DFT results

## α-quartz SiO$_{2}$, substitutional iron impurity at the silicon site (FeSi), charge +1, spin 3/2, about C2 symmetry, nucleus: Si with 4 O at 1.60 to 1.69 Å, 3.13 Å from the atom with the most spin, mean of 2 alike
HSE06 results
remark: the isotropic part lacks core polarization
isotropic part of the ²⁹Si hyperfine tensor: -6.42 MHz
silicon-29 dipolar hyperfine coupling constant (A∥ − A$_{iso}$)/2: -0.88 MHz

## diamond cubic Si (space group Fd-3m), complex formed by the carbon interstitial and substitutional tin (C$_{i}$–Sn$_{Si}$), charge +1, spin 1/2, about Cs symmetry, nucleus: Si with 1 C at 1.83 Å, 3 Si at 2.33 to 2.65 Å and 1 Sn at 2.70 Å, 1.83 Å from the atom with the most spin
PBEsol on HSE06 geometries results
remark: sensitive to the k-mesh; rough, as it's sensitive to the k-mesh; the isotropic part lacks core polarization
isotropic part of the ²⁹Si hyperfine tensor: 11.3 MHz
silicon-29 dipolar hyperfine coupling constant (A∥ − A$_{iso}$)/2: 0.26 MHz

## 4H-SiC, complex formed by a vacant carbon site and a substitutional titanium impurity at the silicon site (VC–TiSi), 4H polytype, charge +1, spin 1/2, on the hexagonal site of C and the quasi-cubic site of Si, about Cs symmetry, nucleus: Si with 3 C at 1.86 to 1.87 Å, 2.82 Å from the atom with the most spin
HSE06 results
remark: the isotropic part lacks core polarization
isotropic part of the ²⁹Si hyperfine tensor: -74.9 MHz
silicon-29 dipolar hyperfine coupling constant (A∥ − A$_{iso}$)/2: -21.4 MHz

## β-Si$_{3}$N$_{4}$, substitutional arsenic impurity at the silicon site (AsSi), charge 0, spin 1/2, about Cs symmetry, nucleus: Si with 4 N at 1.68 to 1.73 Å, 3.02 Å from the atom with the most spin, mean of 2 alike
PBEsol on HSE06 geometries results
remark: this charge is never the stable one; the isotropic part lacks core polarization
isotropic part of the ²⁹Si hyperfine tensor: -20.5 MHz
silicon-29 dipolar hyperfine coupling constant (A∥ − A$_{iso}$)/2: -3.19 MHz

## zincblende Si$_{0.5}$Ge$_{0.5}$, fluorine interstitial (F$_{i}$), an ordered alloy, charge 0, spin 1/2, about Cs symmetry, nucleus: Si with 4 Ge at 2.36 to 2.40 Å, 2.36 Å from the atom with the most spin, mean of 3 alike
PBEsol on HSE06 geometries results
remark: this charge is never the stable one; the isotropic part lacks core polarization
isotropic part of the ²⁹Si hyperfine tensor: -68.7 MHz
silicon-29 dipolar hyperfine coupling constant (A∥ − A$_{iso}$)/2: -2.48 MHz